C18H10Br2O2S2 (space group P21/c)
functional: r2SCAN+D3(BJ)-ATM
calculated smallest direct gap: 1.304 eV

CaPb2SnTe3S (space group Pm)
functional: HSE06 hybrid DFT
calculated smallest direct gap: 1.185 eV
hole mass (harmonic mean over directions): 0.155 m_e

Mg4TiSnO8 (space group P-1)
functional: r2SCAN meta-GGA
calculated smallest direct gap: 3.132 eV

C7H5NO5 (space group P-1), -0.8% biaxial strain in the (100) plane
functional: DFT-LDA
calculated smallest direct gap: 2.496 eV

LiAgCrO4 (space group I-4), on the lattice of LiAgMoO4
functional: HSE06 hybrid DFT
calculated smallest direct gap: 3.109 eV

layered LiNbO2, +3% uniaxial strain along [1-100], other dimensions held
functional: r2SCAN meta-GGA
calculated smallest direct gap: 1.559 eV

Zn3SnSe4 (space group I-42m)
functional: HSE06 hybrid DFT
calculated smallest direct gap: 2.137 eV

Cs2InBiI6 (space group R3), +0.75% shear strain between [1-100] and [0001]
functional: B3LYP
calculated smallest direct gap: 1.259 eV